compound  case  functional  remark  EA (bulk band edge, mean of both faces) [eV]
unsupported (100) thin film of fluorite-structured CeO2 (Fm-3m) with 4 cation layers  bare surfaces  r²SCAN+rVV10  not checked against measurements; the k-mesh can miss a band edge  5.34
(001) slab in vacuum with 6 cation layers cleaved from bulk θ-Al2O3 (space group C2/m)  indexed to lattice parameters 11.8, 2.9 and 5.6 Å, clean slab with relaxed in-plane lattice vectors, areas of the bulk-truncated slab  r²SCAN+rVV10  not checked against measurements; the k-mesh can miss a band edge  4.63